compound & space group & case & method & remark & result \\
\hline
the gas-phase reaction RhCp(CO)(PF3) → RhCp(CO) + PF3 & - & - & a collision-limit estimate on CCSD(T)//PBE0-D3(BJ) & not checked against measurements; a ground state's spin is unsure & upper bound on log10(k∞/s⁻¹) at 200 °C -7.5; upper bound on log10(k∞/s⁻¹) at 300 °C -2.8; upper bound on log10(k∞/s⁻¹) at 400 °C 0.4 \\
the reaction Al(CH3)3I* → Al(CH3)2I* + CH3* on Al-terminated θ-CuAl2(001) & - & - & r²SCAN+rVV10//rev-vdW-DF2 & this method puts whole depositions too far uphill & energy of reaction with all species adsorbed separately -0.52 eV \\
the gas-phase dissociation ZnEt(OEt) → Zn(OEt) + C2H5 & - & - & r²SCAN-D4//ωB97X-D3(BJ) & not checked against measurements & ΔE$_{diss}$(0 K) 2.72 eV \\
H-covered Si(001)-2×1 with rebonded SB steps & - & reaction SiHSiH3(g) + H* → SiH2(SiH3)* (insertion in a surface bond) at a surface Si atom that is rebonded to a step, 4.73 nm² cell & rev-vdW-DF2//r²SCAN+rVV10 & not checked against measurements; a structure isn't fully relaxed & reaction energy with the separated reactants as the zero of energy, to the product -2.84 eV \\
In-Zn-O in the amorphous phase (In:Zn at. ratio 1:1) & - & In atom (bonded to 6 O; 3.36 Å from the defect) at an O vacancy holding two H (charge +2; as one H on metal and a hydroxyl; the missing O was bonded to 2 In and 1 Zn; nearest metals Zn at 1.9 Å, In at 2.0 Å, In at 2.3 Å, In at 3.2 Å and In at 3.4 Å) & r2SCAN & such values missed their lab check, which had only other elements; a learned potential made the glass & ¹¹⁵In quadrupole coupling C_Q (eQV_zz/h) -136 MHz; electric field gradient asymmetry parameter 0.76 \\
freestanding anatase (I41/amd) TiO$_2$ (100) slab with 8 cation layers & - & 2×1 surface unit cell, area 72 Å², H$_2$O adsorbed on both sides, 4 on each & LDA on r²SCAN+rVV10 geometries & not checked against measurements; these methods wrongly put other TiO2 phases below rutile & energy relative to bulk rutile (P42/mnm) and isolated H$_2$O at 0 K -106.2 meV per cation; parent-crystal energy referenced to the bulk P42/mnm rutile phase -35.8 meV per cation \\
clean Ag(111) & - & ordered monolayer of the carboxylic acid C5H10O2 (R-COOH → RCOO* + ½ H2, R = butyl), Γ = 4.63 molecules nm⁻², 1/cell & BEEF-vdW on rev-vdW-DF2 geometries & not checked against measurements & reaction energy per molecule relative to the uncoated surface and gas-phase molecules (negative = favorable) -0.24 eV; work function Φ of the uncoated substrate 4.64 eV \\
HCl on am-SiO$_2$ with a surface OH concentration of 4.1×10¹⁴ cm⁻² & - & associative (non-dissociative) adsorption at 0.69 nm⁻² & r²SCAN+rVV10 & one small patch, and a learned potential made the glass; the surface is metastable, as it has a lower form & surface deformation energy 0.08 eV; E(adsorbate in adsorbed geometry) − E(relaxed free adsorbate) 0.05 eV; E$_{int}$ between the deformed adsorbate and surface -0.65 eV; nonlocal dispersion contribution to the adsorption energy -0.09 eV; ΔZPVE upon adsorption 0.06 eV; top harmonic vibrational wavenumber of the adsorbate 2176 1/cm \\
Pca2₁ ZrO$_2$ with 6.25% Ga on cation sites, compensated by vacancies on 1.56% of O sites & - & Zr$_{30}$Ga$_2$O$_{63}$ SQS (one configuration), (001) film, in-plane strain -3% biaxial, single domain, long axis labelled 1, polarization axis labelled 3 with its sense taken from the fluorite parent & r²SCAN+rVV10 & not checked against measurements; functionals disagree widely & piezoelectric modulus d$_{33}$,f of a laterally clamped film along the surface normal -0.21 pm/V \\
hexagonal La2O3 & P-3m1 & Zn on La's site, net spin 0 μB at charge -1 and 1 μB at charge -2 & HSE06 & one charge is never the lowest (negative U); such energies were too low in their lab check & vertical optical transition energy for electron ionization at q = -2 1.95 eV \\
amorphous mixed oxide of indium, gallium and zinc in the atomic proportions 3:1:2 & - & O atom (neighbours Ga at 1.89 Å (which has 5 O), In at 2.14 Å (6 O), In at 2.21 Å (6 O), In at 2.37 Å (5 O)), quenched, defect-free, sample ID 7 & HSE06 ΔSCF on r²SCAN geometries & not checked against measurements; a learned potential made the glass & O 1s chemical shift in binding energy, referenced to the average of all O sites in the defect-free film -0.20 eV \\
two-step (AB) thermal ALD of Mo on single-crystal Mo(321), A = MoO$_2$Cl$_2$, B = B$_2$H$_6$ & - & doses: 10 Pa for 2 s then 100 Pa for 10 s, with 5 s purges & a mean-field microkinetic model on r²SCAN+rVV10//rev-vdW-DF2 (worse than guessing on published processes) & this model missed its lab check; every site acts as a step edge in the model; saturation is unsure, as dense layers rebuild the surface; no growth of Mo, with solid B2O3 favoured; that may be false, as this functional puts deposition too far uphill & net per-cycle Mo growth at 100 °C 0.00 atoms/nm² \\
the aqueous cleavage of the Si-N bond of Si(NH2)3-N(SiH3)2 (a cluster model of silicon nitride) by HF with acetic acid & - & 3 further explicit waters, etchant at 1 mol/L, its parts already together, associative path & LC-ωPBE-D3(BJ)/SMD//B3LYP-D4 & this method missed its lab check & Gibbs free energy of the reactant complex relative to the separated reactants at 25 °C -11.9 kJ mol⁻¹; activation free energy from the separated reactants to the first transition state (Si–F bond formation) at 25 °C 3.2 kJ mol⁻¹; relative free energy ΔG of the adduct IM1 at 25 °C (separated reactants taken as zero) -50.0 kJ mol⁻¹; relative Gibbs energy of the adduct INT2 (25 °C, separated reactants as zero) -64.9 kJ mol⁻¹; ΔG‡ for Si-O bond formation via TS3 measured from the separated reactants at 25 °C -36.9 kJ mol⁻¹; G$_{rel}$ of the 3rd intermediate (adduct, T = 25 °C, zero at isolated reactants) -55.4 kJ mol⁻¹ \\
[Hf(C$_2$O$_4$)$_2$(H$_2$O)$_4$] dissolved in water & - & square antiprismatic, singlet, ligand bound by 4 carboxyl O; ligand, in any protonation state: oxalate & ωB97M-V/SMD//B3LYP-D4 with no outer waters & - & lowest hafnium–carboxyl oxygen Wiberg bond order 0.48; Hf–O(ligand carboxyl) Wiberg bond order (max.) 0.53; smallest Wiberg bond order among the Hf–OH2 bonds 0.35; max Wiberg BO for Hf–aqua bonds 0.36 \\
gaseous SiI3OH & - & 10 Pa in 100 Pa of N2 & unimolecular rate theory on r²SCAN-D4//PBE0-D3(BJ) & the same calculation in ωB97M-V missed its lab check on main-group rates & log10 k$_{uni}$ (k$_{uni}$ in s⁻¹, summed over all one-step decomposition channels) at 100 °C -17.0; log10 k$_{uni}$ (k$_{uni}$ in s⁻¹, summed over all one-step decomposition channels) at 200 °C -10.7; log10 k$_{uni}$ (k$_{uni}$ in s⁻¹, summed over all one-step decomposition channels) at 300 °C -6.5; log10 k$_{uni}$ (k$_{uni}$ in s⁻¹, summed over all one-step decomposition channels) at 400 °C -3.6; thermal decomposition temperature, defined by k = 0.01 s⁻¹ for total one-step unimolecular decomposition 475 °C \\
clean NiSi(010) (Pnma setting, b the shortest axis) & - & surface Si atom (bonded to 4 Ni and Si, and to Sn of the adsorbate; 0.1 Å above the adsorbate-free surface's top heavy atom) beside reacted SnCl4 (split into Cl2Sn (on Ni and Si) and 2 × Cl (on Si)), areal coverage of 0.89 per square nanometer & r²SCAN on r²SCAN+rVV10 geometries & the thin slab distorts; the surface is metastable, as it has a lower form; other products may be lower & Si Bader charge (ground state) 0.13 e; q$_{Bader}$(Si) with the core hole (hole charge included) -0.60 e \\